Calculated properties

compound; space group; case; functional; result
Ir8Rh2Co; C2/m; (100) surface, 13.2 Å film; DFT-r2SCAN; "mean NN distance 2.624 Å; z_max − z_min of the slab's atomic positions 12.43 Å; min. internuclear distance 2.564 Å"
tetragonal LiLuF4 (101) surface; -; film thickness 9.2 Å; DFT-HSE06; "mean NN distance 1.952 Å; z_max − z_min of the slab's atomic positions 8.832 Å; min. internuclear distance 1.816 Å"
TeO3; C2/m; sheet, 3 layers; HSE06+D3; "mean NN distance 1.931 Å; thickness t measured between outermost atomic centres 11.95 Å; mean spacing of neighbouring layers 4.902 Å"
HfPt2Si2 (100) surface; I4/mmm; film thickness 3.9 Å; DFT-r2SCAN; "mean NN distance 2.440 Å; z_max − z_min of the slab's atomic positions 2.359 Å; min. internuclear distance 2.360 Å"
Sr3AuIn3Ge2 (10-10) surface; P-62m; film thickness 6.5 Å; DFT-r2SCAN; "mean NN distance 2.974 Å; z_max − z_min of the slab's atomic positions 5.617 Å; min. internuclear distance 2.801 Å"
La3SnSb2 (010) surface; Immm; film thickness 9.7 Å; DFT-r2SCAN; "mean NN distance 3.224 Å; z_max − z_min of the slab's atomic positions 6.661 Å; min. internuclear distance 3.192 Å"
KMgSbCl6; P312; (11-20) surface, 13.4 Å film; DFT-HSE06; "mean NN distance 2.514 Å; z_max − z_min of the slab's atomic positions 12.54 Å; min. internuclear distance 2.285 Å"
CaAgBi (10-10) surface; P63mc; film thickness 12.5 Å; DFT-r2SCAN; "mean NN distance 2.943 Å; z_max − z_min of the slab's atomic positions 11.36 Å; min. internuclear distance 2.808 Å"
Ti6CoS2 (10-10) surface; P-62m; film thickness 17.3 Å; DFT-PBEsol; "mean NN distance 2.441 Å; z_max − z_min of the slab's atomic positions 15.83 Å; min. internuclear distance 2.278 Å"
TiTaO4; -; (010) film, ca. 11 Å thick, in the ordered crystal's own setting, outermost O sites occupied by S; DFT-PBEsol; "mean NN distance 1.982 Å; thickness t measured between outermost atomic centres 11.37 Å; d_NN between a substituted site and the rest of the film 2.250 Å"
Ruddlesden–Popper NaPrTiO4 (100) surface; -; film thickness 3.7 Å; DFT-PBEsol; "mean NN distance 1.994 Å; z_max − z_min of the slab's atomic positions 4.150 Å; min. internuclear distance 1.728 Å"
MgIn3Sn2; -; (010) film, ca. 14 Å thick, in the ordered crystal's own setting, outermost Sn sites occupied by Ge; DFT-PBEsol; "mean NN distance 3.057 Å; thickness t measured between outermost atomic centres 11.96 Å; d_NN between a substituted site and the rest of the film 2.835 Å"
VW (100) surface; Cmmm; film thickness 7.7 Å; DFT-PBEsol; "mean NN distance 2.550 Å; z_max − z_min of the slab's atomic positions 5.870 Å; min. internuclear distance 2.522 Å"
La2Pd6Sn; P-3m1; (10-11) surface, 3.9 Å film; DFT-r2SCAN; "mean NN distance 2.687 Å; z_max − z_min of the slab's atomic positions 3.064 Å; min. internuclear distance 2.627 Å"
Pb2SnSSe2 (100) surface; Imm2; film thickness 6.3 Å; DFT-HSE06; "mean NN distance 2.759 Å; z_max − z_min of the slab's atomic positions 4.293 Å; min. internuclear distance 2.552 Å"
KScSe2 (11-20) surface; R-3m; film thickness 5.9 Å; DFT-HSE06; "mean NN distance 2.771 Å; z_max − z_min of the slab's atomic positions 4.840 Å; min. internuclear distance 2.535 Å"
PbSnSe2 (11-20) surface; R-3m; film thickness 6.4 Å; DFT-r2SCAN; "mean NN distance 2.781 Å; z_max − z_min of the slab's atomic positions 4.318 Å; min. internuclear distance 2.692 Å"
NbSn2 (100) surface; I4/mmm; film thickness 5.4 Å; DFT-r2SCAN; "mean NN distance 2.867 Å; z_max − z_min of the slab's atomic positions 3.944 Å; min. internuclear distance 2.595 Å"
Mg2YAg; -; (110) film, approx. thickness 7 Å, Hg instead of the outermost Mg; DFT-PBEsol; "mean NN distance 2.917 Å; thickness t measured between outermost atomic centres 5.343 Å; d_NN between a substituted site and the rest of the film 2.984 Å"
TiTaMo2 (010) surface; Cmcm; film thickness 8.9 Å; DFT-r2SCAN; "mean NN distance 2.677 Å; z_max − z_min of the slab's atomic positions 6.640 Å; min. internuclear distance 2.631 Å"
anticotunnite Li2O (010) surface; -; film thickness 6.2 Å; DFT-HSE06; "mean NN distance 1.848 Å; z_max − z_min of the slab's atomic positions 5.192 Å; min. internuclear distance 1.822 Å"
Cd3S2Te (10-10) surface; P63mc; film thickness 7.4 Å; DFT-HSE06; "mean NN distance 2.537 Å; z_max − z_min of the slab's atomic positions 5.733 Å; min. internuclear distance 2.416 Å"
SrAuAs (11-20) surface; P-6m2; film thickness 4.4 Å; DFT-r2SCAN; "mean NN distance 2.686 Å; z_max − z_min of the slab's atomic positions 2.335 Å; min. internuclear distance 2.488 Å"
Rb2AuCuTe2 (100) surface; C2/m; film thickness 8.0 Å; DFT-HSE06; "mean NN distance 2.916 Å; z_max − z_min of the slab's atomic positions 4.388 Å; min. internuclear distance 2.479 Å"